Computed values

[r²SCAN] V3Al2B2 (No. 65): volume = 11.5 Å³ per atom
[r²SCAN+rVV10] Fe7Ga (No. 139): volume = 11.8 Å³ per atom
[r²SCAN] RbInTe2 (No. 140): volume = 37.4 Å³ per atom
[r²SCAN] RbLa2Ti2NbO10 (P4mm): volume = 14.2 Å³ per atom